Calculated properties

SrScP (P4/nmm), (100) surface plane, 16.6 Å thick layer
functional: PET-OMAD-S (machine-learned potential)
surface energy per unit area: 0.74 J/m^2

LaIrAl2 (R3m), (11-20) surface plane, 6.5 Å thick layer
functional: vdW-DF3-opt2
remark: doubtful: it includes the strain energy of another functional's geometry
surface energy per unit area: 1.41 J/m^2

NbNi2Sn (Fm-3m), (110) surface plane, 8.7 Å thick layer
functional: HSE06
remark: doubtful: it includes the strain energy of another functional's geometry
surface energy per unit area: 1.68 J/m^2

Pd5Se (C2/m), (010) surface plane, 4.3 Å thick layer
functional: HSE06
remark: doubtful: it includes the strain energy of another functional's geometry
surface energy per unit area: 0.93 J/m^2